Relaxed structures from a DFT study of randomly placed Zn atoms on Si sites in NiSi (Pnma); 3.1 per 100 lattice sites, or 6% of the Si sites

They can include metastable forms, forms that only their symmetry keeps from distorting, and reference structures, such as a clean host or a free molecule. Many lattices were held, and may come from another functional. Learned potentials proposed many of the starting structures, and made any amorphous part.

A periodic cell (96 Ni, 90 Si and 6 Zn atoms), relaxed in PBEsol with the lattice free:
192
Lattice="-0.0089 6.5281 -11.2447 -10.3638 -6.5242 -5.6281 -10.3543 6.5237 5.6117" pbc="T T T"
Ni -10.44 -0.828 -15.143
Si -12.006 0.824 -14.527
Si -8.693 2.427 -13.642
Si -13.892 2.456 -13.615
Ni -10.325 0.81 -13.004
Ni -15.519 4.073 -12.989
Ni -10.326 4.081 -13.018
Ni -5.13 4.061 -13.016
Ni -12.892 0.819 -12.319
Ni -7.792 0.802 -12.267
Ni -12.936 4.088 -12.305
Ni -7.733 4.066 -12.346
Si -11.298 -0.814 -11.698
Si -6.131 2.411 -11.749
Si -11.318 2.456 -11.717
Si -16.512 5.708 -11.652
Si -11.31 5.701 -11.697
Si -6.097 5.658 -11.658
Si -9.444 -2.442 -10.775
Si -14.582 0.812 -10.808
Si -9.429 0.856 -10.765
Si -9.454 4.019 -10.832
Si -4.222 4.046 -10.836
Si -14.631 4.081 -10.781
Ni -18.341 5.687 -10.339
Ni -13 -0.828 -10.194
Ni -7.834 -0.798 -10.183
Ni -13.005 2.461 -10.194
Ni -7.775 2.493 -10.224
Ni -7.87 5.548 -10.241
Ni -12.975 5.725 -10.195
Ni -2.618 5.702 -10.191
Ni -10.407 -4.079 -9.486
Ni -10.427 -0.799 -9.504
Ni -15.55 2.399 -9.521
Ni -10.473 2.451 -9.531
Ni -5.22 2.463 -9.501
Ni -5.168 5.605 -9.51
Ni -15.487 5.741 -9.544
Ni -10.408 5.682 -9.516
Zn -6.818 7.32 -8.986
Si -12.03 -2.454 -8.894
Si -12.042 0.824 -8.892
Si -6.865 0.859 -8.873
Zn -17.182 4.121 -8.948
Si -12.019 4.085 -8.885
Si -1.658 4.072 -8.872
Zn -17.24 7.265 -8.938
Si -11.981 7.332 -8.89
Si -6.845 4.076 -8.836
Si -19.055 5.698 -8.056
Si -13.898 -0.811 -7.993
Si -8.717 -0.78 -8.014
Si -3.537 2.448 -7.983
Si -13.905 2.477 -7.987
Si -13.866 5.716 -7.997
Si -8.682 5.695 -8.042
Si -3.514 5.715 -7.986
Si -13.888 8.944 -8.043
Si -8.686 8.922 -8.034
Zn -8.721 2.449 -7.9
Ni -10.337 -2.421 -7.387
Ni -10.376 0.741 -7.373
Ni -15.499 0.843 -7.38
Ni -5.137 0.804 -7.383
Ni -5.121 4.1 -7.359
Ni -10.354 4.165 -7.364
Ni -10.312 7.314 -7.382
Ni -10.331 10.579 -7.409
Ni -15.452 4.12 -7.326
Ni -15.454 7.294 -7.337
Ni -5.079 7.355 -7.349
Ni -12.921 -2.446 -6.697
Ni -7.736 -2.391 -6.712
Ni -12.929 0.828 -6.699
Ni -12.909 4.083 -6.68
Ni -2.551 4.072 -6.673
Ni -12.894 7.35 -6.686
Ni -7.769 7.299 -6.674
Ni -12.901 10.589 -6.731
Ni -7.742 10.559 -6.705
Ni -7.649 0.678 -6.642
Ni -18.137 4.099 -6.643
Ni -7.659 4.213 -6.629
Si -11.305 -4.066 -6.082
Si -11.327 -0.814 -6.057
Si -11.276 2.45 -6.139
Si -6.148 2.449 -6.127
Si -16.504 2.491 -6.107
Si -16.509 5.718 -6.084
Si -11.313 5.717 -6.052
Si -6.087 5.773 -6.063
Si -6.144 8.937 -6.07
Si -11.296 8.965 -6.092
Si -11.3 12.229 -6.109
Si -6.055 -0.867 -6.025
Si -9.432 -5.675 -5.172
Si -14.601 -2.431 -5.197
Si -9.445 -2.403 -5.197
Si -14.617 0.826 -5.185
Si -9.391 0.825 -5.209
Si -4.263 0.802 -5.185
Si -14.607 4.087 -5.16
Si -9.397 4.07 -5.194
Si -4.258 4.064 -5.165
Si -14.605 7.343 -5.183
Si -9.449 7.311 -5.178
Si -9.443 10.553 -5.203
Ni -12.986 -4.067 -4.566
Ni -7.882 -3.988 -4.621
Ni -13.009 -0.798 -4.559
Ni -18.18 2.426 -4.572
Ni -12.99 2.436 -4.594
Ni -2.643 2.429 -4.558
Ni -7.782 2.451 -4.622
Ni -13.005 5.712 -4.561
Ni -7.874 8.892 -4.609
Ni -12.985 8.964 -4.573
Ni -7.808 -0.839 -4.547
Ni -7.797 5.744 -4.545
Ni -10.436 2.439 -3.952
Ni -10.414 -4.045 -3.88
Ni -15.585 -0.814 -3.872
Ni -10.405 -0.788 -3.877
Ni -15.593 2.44 -3.892
Ni -5.238 2.425 -3.88
Ni -15.597 5.736 -3.879
Ni -10.409 5.693 -3.875
Ni -5.224 5.717 -3.868
Ni -10.415 8.959 -3.873
Ni -5.289 -0.701 -3.808
Si -6.798 -2.476 -3.285
Si -12.027 -2.426 -3.26
Si -12.012 0.836 -3.262
Si -17.209 4.085 -3.302
Si -12.004 4.058 -3.291
Si -6.857 4.071 -3.256
Si -12.017 7.331 -3.259
Si -6.831 7.379 -3.256
Si -17.202 0.821 -3.247
Si -1.649 0.836 -3.219
Si -6.891 0.854 -3.215
Si -13.9 -0.806 -2.35
Si -8.694 -0.813 -2.371
Si -3.541 -0.805 -2.373
Si -3.549 2.434 -2.358
Si -19.063 2.473 -2.366
Si -13.908 2.461 -2.372
Si -13.9 5.677 -2.358
Si -8.701 5.711 -2.386
Si -8.678 8.994 -2.383
Zn -8.715 2.45 -2.297
Ni -15.533 4.063 -1.816
Ni -5.14 4.076 -1.76
Ni -10.345 4.155 -1.754
Ni -10.311 7.349 -1.757
Ni -10.314 10.6 -1.753
Ni -10.345 0.739 -1.743
Ni -15.512 0.82 -1.75
Ni -5.149 0.825 -1.707
Ni -12.921 0.835 -1.077
Ni -18.086 0.85 -1.074
Ni -12.855 4.061 -1.128
Ni -12.916 7.341 -1.074
Ni -7.727 7.33 -1.06
Ni -7.658 0.703 -0.996
Ni -2.572 0.82 -1.035
Ni -7.67 4.216 -1.033
Si -11.25 2.44 -0.512
Si -11.295 8.968 -0.452
Si -16.466 2.479 -0.412
Si -6.158 2.463 -0.441
Si -11.316 5.725 -0.449
Si -6.085 5.742 -0.437
Si -9.377 0.788 0.442
Si -14.603 0.857 0.449
Si -9.43 4.124 0.399
Si -9.426 7.334 0.442
Si -4.27 0.813 0.51
Zn -14.565 4.082 0.503
Ni -12.907 2.376 1.041
Ni -7.879 2.548 0.985
Ni -7.8 5.723 1.086
Ni -12.952 5.798 1.08
Ni -10.38 2.451 1.713
Ni -5.181 2.524 1.734
Ni -15.609 2.381 1.786
Ni -10.388 5.72 1.759
Si -12.024 4.076 2.291
Si -6.838 4.053 2.365
Si -8.697 5.702 3.284
Ni -10.305 7.353 3.871

A periodic cell (96 Ni, 90 Si and 6 Zn atoms), relaxed in PBEsol with the lattice free:
192
Lattice="-0.0028 -0.0053 -11.2334 -10.3601 -9.767 -0.0071 -10.356 9.7629 0.0021" pbc="T T T"
Si -9.431 -5.721 -10.795
Si -14.588 -5.63 -10.759
Si -9.405 -2.46 -10.797
Si -4.262 -2.455 -10.778
Si -14.617 -2.393 -10.832
Si -14.581 0.725 -10.79
Si -19.831 0.82 -10.775
Si -9.4 0.803 -10.775
Si -4.274 0.818 -10.773
Si -14.596 4.024 -10.779
Si -9.436 4.074 -10.78
Si -9.432 7.332 -10.817
Ni -7.805 -4.115 -10.191
Ni -12.956 -4.001 -10.241
Ni -12.931 -0.862 -10.22
Ni -7.8 -0.829 -10.177
Ni -2.649 -0.816 -10.181
Ni -12.975 2.398 -10.176
Ni -7.808 2.471 -10.178
Ni -2.671 2.452 -10.175
Ni -13.006 5.676 -10.17
Ni -7.837 5.687 -10.164
Ni -7.817 -7.313 -10.125
Ni -18.263 -0.803 -10.146
Ni -10.441 -7.309 -9.478
Ni -10.401 -4.068 -9.51
Ni -5.216 -4.096 -9.492
Ni -15.636 -4.008 -9.531
Ni -15.609 -0.844 -9.498
Ni -10.38 -0.84 -9.485
Ni -5.234 -0.822 -9.483
Ni -15.557 2.39 -9.472
Ni -10.394 2.415 -9.482
Ni -5.234 2.467 -9.493
Ni -10.422 5.708 -9.483
Ni -10.442 8.936 -9.482
Si -6.811 -5.719 -8.868
Si -12.071 -5.647 -8.885
Si -6.834 -2.477 -8.889
Si -17.231 -2.409 -8.904
Si -17.189 0.772 -8.89
Si -6.839 0.821 -8.889
Si -1.679 0.821 -8.881
Si -12.008 4.042 -8.888
Si -6.828 4.101 -8.874
Si -12.042 7.319 -8.874
Si -12.025 -2.449 -8.809
Si -12.018 0.756 -8.848
Si -8.725 -7.306 -7.968
Si -8.723 -4.121 -7.983
Si -19.101 -0.811 -7.974
Si -8.691 -0.834 -7.976
Si -3.542 -0.799 -7.972
Si -13.862 2.373 -7.984
Si -8.696 2.453 -7.978
Si -3.545 2.485 -7.984
Si -13.886 5.669 -7.972
Si -8.727 5.699 -7.994
Zn -13.898 -4.029 -7.925
Zn -13.882 -0.859 -7.901
Ni -10.342 -8.946 -7.387
Ni -10.36 -5.722 -7.429
Ni -10.272 -2.461 -7.363
Ni -5.144 -2.455 -7.374
Ni -15.612 -2.441 -7.358
Ni -10.282 0.816 -7.368
Ni -5.156 0.829 -7.37
Ni -15.463 4.022 -7.377
Ni -5.185 4.027 -7.352
Ni -10.318 4.07 -7.374
Ni -10.35 7.328 -7.37
Ni -15.534 0.863 -7.344
Ni -7.674 -5.698 -6.722
Ni -7.719 -2.484 -6.689
Ni -18.1 0.817 -6.694
Ni -7.725 0.809 -6.68
Ni -2.573 0.855 -6.683
Ni -12.889 4.027 -6.689
Ni -7.744 4.091 -6.674
Ni -12.927 7.32 -6.68
Ni -7.777 7.301 -6.706
Ni -12.852 -5.789 -6.633
Ni -12.715 -2.462 -6.554
Ni -12.833 0.886 -6.61
Si -6.102 -4.106 -6.077
Si -16.47 -0.811 -6.091
Si -11.264 -0.793 -6.067
Si -6.122 -0.824 -6.082
Si -0.979 -0.79 -6.076
Si -6.138 2.446 -6.056
Si -11.312 5.693 -6.076
Si -6.111 5.701 -6.088
Si -11.263 -7.342 -6.033
Si -11.255 -4.132 -6.046
Si -16.475 2.437 -6.027
Si -11.244 2.448 -6.049
Si -14.541 -2.457 -5.279
Si -14.597 -5.686 -5.199
Si -9.399 -2.494 -5.17
Si -4.264 -2.462 -5.17
Si -19.745 0.781 -5.16
Si -14.604 0.806 -5.156
Si -9.399 0.799 -5.152
Si -4.266 0.825 -5.171
Si -14.565 4.055 -5.192
Si -9.409 4.103 -5.162
Si -9.458 7.355 -5.174
Zn -9.434 -5.695 -5.12
Ni -18.185 -0.905 -4.673
Ni -7.825 -7.356 -4.609
Ni -12.972 -4.098 -4.558
Ni -12.959 -0.779 -4.558
Ni -7.793 -0.842 -4.554
Ni -2.679 -0.818 -4.565
Ni -12.943 2.437 -4.551
Ni -12.995 5.698 -4.56
Ni -7.807 5.756 -4.576
Ni -7.749 -4.042 -4.536
Ni -2.653 2.419 -4.54
Ni -7.811 2.454 -4.549
Ni -5.208 -4.119 -3.869
Ni -15.568 -4.031 -3.91
Ni -15.514 -0.916 -3.914
Ni -10.361 -0.85 -3.866
Ni -5.23 -0.819 -3.871
Ni -15.513 2.493 -3.892
Ni -10.367 2.457 -3.863
Ni -5.233 2.46 -3.865
Ni -10.427 5.716 -3.881
Ni -10.466 8.977 -3.902
Ni -10.49 -7.469 -3.839
Ni -10.448 -3.976 -3.801
Si -6.852 -5.767 -3.301
Si -11.974 -5.723 -3.286
Si -12.029 -2.41 -3.259
Si -11.961 0.803 -3.257
Si -6.833 0.816 -3.262
Si -11.998 4.077 -3.257
Si -6.826 4.122 -3.281
Si -12.031 7.341 -3.255
Si -6.813 -2.46 -3.242
Si -17.208 -2.375 -3.211
Zn -17.158 0.734 -3.215
Si -1.715 0.773 -3.219
Si -8.725 -7.396 -2.468
Si -13.855 -4.088 -2.399
Si -8.696 -4.118 -2.372
Si -13.908 -0.796 -2.351
Si -13.812 2.462 -2.388
Si -3.543 2.461 -2.357
Si -13.893 5.664 -2.354
Si -8.73 5.727 -2.412
Zn -19.044 -0.769 -2.269
Si -8.677 -0.823 -2.347
Si -3.567 -0.82 -2.34
Si -8.684 2.475 -2.347
Ni -10.314 -5.743 -1.768
Ni -15.428 -2.528 -1.813
Ni -10.293 -2.437 -1.75
Ni -10.282 0.82 -1.75
Ni -15.5 3.997 -1.752
Ni -5.141 4.108 -1.758
Ni -10.402 -8.901 -1.708
Ni -5.141 -2.473 -1.74
Ni -5.156 0.836 -1.742
Ni -15.332 0.946 -1.749
Ni -10.312 4.085 -1.749
Ni -10.377 7.278 -1.742
Ni -7.739 -5.802 -1.078
Ni -12.915 -5.695 -1.067
Ni -7.709 -2.472 -1.059
Ni -12.887 -2.437 -1.093
Ni -12.852 0.817 -1.064
Ni -7.715 0.831 -1.057
Ni -7.734 4.139 -1.069
Ni -12.939 7.304 -1.055
Ni -2.592 0.82 -1.043
Ni -12.89 4.068 -1.045
Ni -7.727 7.146 -1.03
Ni -18.148 1.052 -0.948
Zn -16.57 -0.764 -0.595
Si -11.28 -4.076 -0.489
Si -6.126 -4.137 -0.471
Si -11.26 -0.818 -0.462
Si -6.117 -0.819 -0.457
Si -0.957 -0.82 -0.481
Si -6.119 2.491 -0.456
Si -11.333 -7.31 -0.424
Si -16.44 2.388 -0.4
Si -11.275 2.438 -0.444
Si -11.307 5.696 -0.431
Si -6.09 5.722 -0.43

A periodic cell (96 Ni, 90 Si and 6 Zn atoms), relaxed in PBEsol with the lattice free:
192
Lattice="5.1987 0.0003 -11.2607 10.4094 6.479 5.6355 5.1993 -12.9501 0.0008" pbc="T T T"
Si 6.135 -2.407 -10.81
Ni 7.751 -7.279 -10.193
Ni 7.734 -4.029 -10.193
Ni 7.786 -0.793 -10.215
Ni 10.289 -10.647 -9.459
Ni 10.286 -7.174 -9.452
Ni 10.358 -4.05 -9.496
Ni 5.157 -0.785 -9.499
Si 13.908 -8.901 -8.955
Si 8.779 -8.92 -8.934
Si 8.698 -5.636 -8.867
Si 8.745 -2.415 -8.898
Si 8.764 0.796 -8.874
Si 12.034 -10.538 -8.026
Si 6.862 -7.331 -7.977
Si 12.058 -7.264 -8.046
Si 6.827 -4.042 -8.003
Si 12.065 -4.035 -7.995
Si 6.872 -0.805 -8.009
Si 12.071 -0.786 -8.016
Ni 10.46 -8.886 -7.408
Ni 15.577 -8.835 -7.4
Ni 15.665 -5.676 -7.387
Ni 10.433 -5.64 -7.372
Ni 5.237 -2.412 -7.387
Ni 10.446 -2.421 -7.392
Ni 10.414 0.732 -7.363
Ni 5.245 0.78 -7.363
Ni 7.904 -8.952 -6.752
Ni 13.023 -8.91 -6.733
Ni 7.828 -5.652 -6.698
Ni 13.037 -5.655 -6.698
Ni 7.829 -2.443 -6.699
Ni 13.047 -2.406 -6.693
Ni 7.838 0.815 -6.696
Ni 7.895 -12.005 -6.639
Ni 13.112 0.697 -6.625
Ni 13.123 4.151 -6.644
Si 9.515 -10.496 -6.057
Si 9.439 -7.288 -6.099
Si 14.639 -7.274 -6.087
Si 14.667 -4.057 -6.079
Si 9.461 -4.037 -6.065
Si 4.2 -0.811 -6.097
Si 9.455 -0.831 -6.063
Si 9.489 2.437 -6.132
Si 14.64 2.433 -6.096
Si 14.705 5.695 -6.054
Si 14.699 -0.843 -6.039
Si 11.37 -8.881 -5.182
Si 6.136 -5.681 -5.197
Si 11.34 -5.674 -5.184
Si 16.552 -5.703 -5.176
Si 6.142 -2.408 -5.174
Si 11.343 -2.428 -5.187
Si 16.564 -2.444 -5.171
Si 6.154 0.782 -5.171
Si 11.354 0.81 -5.2
Si 16.534 0.821 -5.164
Si 11.357 4.083 -5.224
Zn 6.159 -8.893 -5.126
Ni 12.968 -7.273 -4.62
Ni 18.195 -7.267 -4.592
Ni 7.791 -7.205 -4.561
Ni 18.164 -4.075 -4.58
Ni 7.759 -4.048 -4.57
Ni 12.962 -4.05 -4.583
Ni 2.537 -0.797 -4.581
Ni 7.787 -0.818 -4.608
Ni 7.789 2.427 -4.606
Ni 12.965 2.445 -4.586
Ni 7.812 -10.561 -4.536
Ni 12.963 -0.83 -4.546
Ni 10.38 -10.515 -3.894
Ni 10.323 -7.281 -3.93
Ni 15.498 -7.295 -3.922
Ni 5.164 -4.059 -3.879
Ni 15.554 -4.074 -3.893
Ni 10.354 -4.037 -3.877
Ni 5.098 -0.816 -3.923
Ni 10.363 -0.814 -3.868
Ni 15.575 -0.82 -3.866
Ni 10.361 2.448 -3.909
Ni 15.547 2.452 -3.877
Ni 5.089 -7.163 -3.83
Si 8.732 -8.884 -3.304
Si 13.92 -8.889 -3.251
Si 3.538 -2.422 -3.263
Si 13.933 -2.445 -3.263
Si 3.552 0.804 -3.252
Si 8.731 0.8 -3.254
Si 13.945 0.813 -3.271
Si 8.753 -5.654 -3.241
Si 13.915 -5.687 -3.233
Si 19.094 -5.701 -3.196
Si 8.718 -2.412 -3.226
Si 13.919 4.08 -3.234
Si 6.854 -10.496 -2.386
Si 6.819 -7.279 -2.385
Si 12.065 -4.069 -2.386
Si 6.874 -4.029 -2.369
Si 17.248 -4.04 -2.382
Si 1.644 -0.796 -2.385
Si 12.066 -0.813 -2.359
Si 6.885 2.426 -2.408
Si 12.063 2.451 -2.401
Zn 12.051 -7.292 -2.295
Zn 17.234 -7.268 -2.289
Zn 6.834 -0.802 -2.307
Ni 10.405 -9.002 -1.759
Ni 5.209 -8.906 -1.802
Ni 15.611 -2.432 -1.799
Ni 10.463 0.818 -1.766
Ni 15.643 0.789 -1.763
Ni 5.231 -5.615 -1.731
Ni 10.416 -5.592 -1.734
Ni 15.597 -5.564 -1.734
Ni 5.194 -2.516 -1.734
Ni 10.45 -2.445 -1.744
Ni 5.209 0.916 -1.739
Ni 10.416 3.973 -1.747
Ni 7.869 -8.867 -1.123
Ni 7.837 -5.671 -1.064
Ni 2.628 -2.4 -1.058
Ni 13.036 -2.449 -1.055
Ni 2.633 0.802 -1.071
Ni 13.053 0.831 -1.068
Ni 13.109 -9.033 -1.026
Ni 13.105 -5.542 -1.002
Ni 7.904 -2.517 -0.998
Ni 7.911 0.92 -1.025
Ni 13.104 3.932 -1.008
Si 9.5 -7.3 -0.501
Si 14.653 -7.281 -0.529
Si 4.303 -0.796 -0.495
Si 9.437 -0.8 -0.47
Si 9.406 -10.504 -0.42
Si 4.285 -7.294 -0.421
Si 4.229 -4.051 -0.404
Si 9.478 -4.06 -0.392
Si 14.697 -3.982 -0.368
Si 14.672 -0.829 -0.427
Si 9.525 2.41 -0.392
Si 14.7 2.406 -0.423
Si 6.137 -12.127 0.428
Si 11.375 -8.949 0.419
Si 6.134 -5.683 0.444
Si 11.37 -5.675 0.428
Si 16.551 -5.623 0.418
Si 6.158 -2.438 0.427
Si 11.356 0.807 0.444
Si 6.166 0.857 0.429
Si 11.354 4.059 0.422
Zn 6.151 -8.894 0.512
Si 11.344 -2.416 0.456
Ni 12.987 -7.313 1.026
Ni 7.768 -10.605 1.083
Ni 7.827 -7.196 1.054
Ni 7.764 -4.082 1.089
Ni 12.953 -4.027 1.095
Ni 7.769 -0.792 1.051
Ni 12.962 -0.789 1.068
Ni 7.817 2.424 1.064
Ni 12.967 2.421 1.089
Ni 10.385 -7.31 1.72
Ni 15.568 -7.265 1.729
Ni 5.182 -0.802 1.729
Ni 5.118 2.437 1.719
Ni 10.385 -4.05 1.775
Ni 15.506 -4.146 1.818
Ni 10.362 -0.797 1.759
Ni 10.383 2.426 1.778
Si 8.776 -5.665 2.394
Si 13.918 -5.702 2.376
Si 8.75 -2.427 2.363
Si 13.971 -2.412 2.353
Si 8.733 0.824 2.416
Si 13.916 0.838 2.42
Si 8.748 4.038 2.396
Si 12.065 -7.326 3.238
Si 12.088 -4.045 3.28
Si 12.062 -0.815 3.268
Zn 6.855 2.43 3.336
Si 12.072 2.436 3.288
Ni 15.646 -5.66 3.881
Ni 10.453 -2.439 3.88
Ni 10.456 0.8 3.895
Ni 10.465 4.06 3.881
Ni 13.047 -5.692 4.561
Ni 13.058 -2.417 4.58
Ni 13.038 0.796 4.6
Si 14.682 -4.034 5.203
